First-principles data

When gaseous ReS (name: rhenium monosulfide) is calculated with ωB97M-V//ωB97X-D3(BJ), the Re 6s share of the extra electron's orbital in the relaxed anion is 73 %, the Re 5d share of the extra electron's orbital in the relaxed anion is 20 %, the share of the extra electron's orbital in the relaxed anion that lies outside the free atoms' occupied shells is 6 % and the root-mean-square radius of the extra electron's orbital in the relaxed anion is 2.0 Å.